ordered Sc0.25In0.75N (Pm-3m, no. 221), under biaxial strain of -4.5% in the (001) plane by PBEsol => ρ_calc 7.918 g/cm³, average distance from each atom to its closest neighbor 2.203 Å, smallest first-neighbour distance of nitrogen 2.203 Å, longest center-to-vertex distance in the N coordination polyhedron 2.407 Å, (001) out-of-plane strain 4.334 %
PtPdSi (F-43m, no. 216) by PBEsol => density of states N(E) averaged over approximately EF ± 0.2 eV 0.455 states/eV per atom, Fermi-surface average of vF 6.483 10⁵ m/s